Calculated properties

| Crystal | Symmetry | System | Theory | Remark | Result |
|---|---|---|---|---|---|
| SnCs2GeI6 | No. 160 | uniaxial strain ε = -1% along [11-20] | PBEsol | - | volume per atom 43 Å³ per atom |
| Hg2SiTe4 | No. 121 | - | SG4 | - | elastic Debye temperature θ_D 139.3 K |
| Co2B3 | No. 194 | - | r2SCAN+rVV10 | - | mean density of states in a window of roughly ±0.2 eV centred on E_F 0.442 states/eV per atom |
| ZnNiLa2O6 | No. 148 | - | PBEsol | doubtful | m_h* (harmonic average over directions) 3.196 m_0 |